DFT results

Task: estimate the HISS result for a vacant O site near the interface of the Hf0.5Zr0.5O2/SiO2 stack on the (001) face of Si (2.3 Å into the amorphous SiO2 from interface 3, the second interface of SiO2 with Hf0.5Zr0.5O2, at a site bonded to 2 Si) (remark: one site in one model; one charge is only metastable; not converged with the cell's size; the same calculation in HSE06 missed its lab check).
Answer: transition level above valence band of Si (+1/0) -0.79 eV

Q: What does r2SCAN give for a SiO2/Ge(001) heterojunction (interface no. 2) (remark: one small model of the interface; the same calculation in HSE06 missed its lab check)?
A: The valence band offset (VBM of Ge less that of amorphous SiO2) is 3.09 eV and the conduction band offset (CBM of amorphous SiO2 less that of Ge) is 3.01 eV.

Q: What does transition-state theory on r2SCAN+rVV10 give for the reaction RuCp2 → Ru(C5H5)* + C5H5* (RuCp2 = bis(cyclopentadienyl)ruthenium) on pristine Cu(111) (lateral cell area 0.88 nm², under 10 Pa of gas) (remark: this method missed its lab check on sticking probabilities; the saddle may be that of another motion; with estimated vibrations)?
A: The log10 of the net rate per site in s⁻¹, ignoring competing reactions (150 °C) is -20.2, the log10 of the net rate per site in s⁻¹, ignoring competing reactions (250 °C) is -16.3, the log10 of the net rate per site in s⁻¹, ignoring competing reactions (350 °C) is -13.6 and the log10 of the net rate per site in s⁻¹, ignoring competing reactions (450 °C) is -11.6.

Q: What does PBEsol give for randomly placed S atoms on C sites in TaC [Fm-3m] (2.9 per 100 lattice sites, or 6% of the C sites)?
A: The shortest distance from S to the nearest S is 2.88 Å, the shortest distance from S to the nearest C is 3.01 Å, the shortest distance from S to the nearest Ta is 2.35 Å, the shortest distance from C to the nearest C is 3.00 Å, the shortest distance from C to the nearest Ta is 2.03 Å and the shortest distance from Ta to the nearest Ta is 2.82 Å.

Task: estimate the B2GP-PLYP-D3(BJ)//ωB97X-D3(BJ) result for the gas-phase ion-pair dissociation e⁻ + RuOF2 → RuOF⁺ + F⁻ + e⁻ (remark: not checked against measurements).
Answer: thermochemical threshold energy at 0 K 9.86 eV

Task: estimate the PBEsol result for boron-doped wurtzite AlN (16.7% of cation sites) ((0001) epitaxial film, biaxial strain of -1%, alloy modelled by one Al40B8N48 SQS, spatially uniform P reversal passing through hexagonal BN-like layers).
Answer: spontaneous polarization (half the charge switched along c) 147.1 μC/cm²

Q: What does ωB97M-V//r2SCAN+rVV10 give for the reaction O-H* + HfCp2Me2 → O-Hf(C5H5)2Me* + CH4 (HfCp2Me2 = bis(cyclopentadienyl)dimethylhafnium) on amorphous WO3 slab with a surface OH density of 4.1 per nm², modeling the native oxide on tungsten (in-plane cell area 1.46 nm²) (remark: not checked against measurements; one patch of a glass that a learned potential made)?
A: The reaction energy (from the separated reactants to the adsorbed products) is -3.20 eV, the reaction energy (from the separated reactants to the separated products) is -2.95 eV and the desorption energy of the gaseous product is 0.26 eV.

Task: estimate the LAK on r2SCAN geometries result for an In atom (bonded to 5 O; 2.09 Å from the defect) at an O vacancy (charge +2; the missing O was bonded to 3 In and 1 Zn; nearest metals In at 2.1 Å, In at 2.4 Å, Zn at 2.5 Å, In at 2.8 Å and Zn at 3.1 Å) in amorphous In-Ga-Zn-O (In:Ga:Zn = 2:1:1) (remark: such values missed their lab check, which had only other elements; a learned potential made the glass; includes a lasting rearrangement of the glass).
Answer: quadrupole coupling C_Q of ¹¹⁵In -183 MHz

Task: estimate the r2SCAN with semicore states result for an O atom (bonded to 2 In, 1 Ga and 1 Zn at 1.92 to 2.18 Å) in low-density a-InGaZnO4 model with ρ = 5.53 g·cm⁻³ (quenched sample no. 2, free of defects) (remark: such values missed their lab check; a learned potential made the glass).
Answer: quadrupole coupling C_Q of ¹⁷O -2.42 MHz

Q: What does r2SCAN give for the H_i defect in 2H-WS2 [P6_3/mmc, no. 194] (2H polytype, at the measured lattice, charge +1, D3h symmetry, local vibrational mode: the 2nd highest of 3)?
A: The isotope shift of the harmonic wavenumber (D in place of the defect's H) is -201.9 cm-1 and the harmonic H/D wavenumber ratio (D in place of the defect's H) is 1.372.

Task: estimate the r2SCAN + Boltzmann transport result for Al/Zr-terminated D023 Al3Zr(001) with a flat, clean surface (cleavage plane chosen to leave the surface layer 2.16 Å above the adjacent (Al) layer, primitive (1×1) cell) (remark: this method missed its lab check on pure metals).
Answer: diffuseness 1 - p of electron scattering (share of drift momentum lost, 0 if specular) 0.060, added resistivity times thickness per surface of a thick film 1.48 μΩ cm nm, diffuseness 1 - p of electron scattering (share of drift momentum lost, 0 if specular) (before relaxation) 0.059 and added resistivity times thickness per surface of a thick film (if it were fully diffuse) 24.66 μΩ cm nm

Task: estimate the RPBE result for Ti2/Ti(0001) (minimum-energy configuration found, non-reacted with the surface) (remark: the same calculation in r2SCAN+rVV10 missed its lab check; the slab's magnetism may be an artefact).
Answer: binding energy per atom against isolated adatoms (positive if bound) 0.13 eV, energy to detach one atom as an isolated adatom 0.26 eV, energy per atom relative to the bulk metal 0.58 eV and binding energy per atom against free atoms (positive if bound) 4.24 eV